First-principles data

| Compound | Symmetry | System | Functional | Remark | Result |
|---|---|---|---|---|---|
| α-Al$_2$O$_3$ | R$\bar{3}$c | Ge dopant on an Al site ($\mathrm{Ge_{Al}}$), net spin moment: 0 μB for charge -1, 1 μB for charge -2 | r²SCAN | one charge is never the lowest (negative U); such values missed their lab check | energy released on relaxing charge state -1 from the equilibrium geometry of charge state -2 to its own 1.78 eV; Huang–Rhys factor in charge state -1, starting from the geometry of charge state -2 54; energy of the effective phonon mode at charge -1, 1D configuration coordinate for the -1/-2 transition 28 meV; energy of the effective phonon mode at charge -2, 1D configuration coordinate for the -1/-2 transition 25 meV; full width at half maximum of the emission band at 0 K for hole capture at charge -2 0.61 eV |
| monoclinic Ga$_2$O$_3$ | - | Li-vacancy pair ($\mathrm{Li_{Ga}}$–$\mathrm{V_{O}}$), 4 O around the Ga site (mean 1.84 Å) and 3 Ga around the O site (mean 1.91 Å), M = 2 μ_B for charge +2, 1 μ_B for charge +1 | HSE06 | from an extrapolated curve; such values missed their lab check | energy released on relaxing charge state +2 from the equilibrium geometry of charge state +1 to its own 1.15 eV; Huang–Rhys factor in charge state +2, starting from the geometry of charge state +1 29 |
| diamond cubic Si | Fd$\bar{3}$m | Ge-S pair ($\mathrm{Ge_{Si}}$–$\mathrm{S_{Si}}$), net spin moment: 1 μB for charge +1, 0 μB for charge 0 | HSE06 | such values missed their lab check | energy released on relaxing charge state +1 from the equilibrium geometry of charge state 0 to its own 0.04 eV; Huang–Rhys factor in charge state +1, starting from the geometry of charge state 0 1.8; energy of the effective phonon mode at charge +1, 1D configuration coordinate for the +1/0 transition 21 meV; energy released on relaxing charge state 0 from the equilibrium geometry of charge state +1 to its own 0.03 eV; Huang–Rhys factor in charge state 0, starting from the geometry of charge state +1 1.9; energy of the effective phonon mode at charge 0, 1D configuration coordinate for the +1/0 transition 18 meV |
| GaAl7N8 | Cm | interstitial Cl, an ordered alloy | r2SCAN with HSE06 band edges | a lower state may be missing; not converged with the cell's size | relaxation energy for hole capture in charge state -1 1.04 eV; full width at half maximum of the emission band at 300 K for hole capture at charge -1 0.68 eV |